1. TaPbSeS (C2/m): rev-vdW-DF2 (remark: doubtful: it includes the strain energy of another functional's geometry) alloy formation enthalpy from the P63/mmc parent compounds TaPbSe2 and TaPbS2 4.383 meV per atom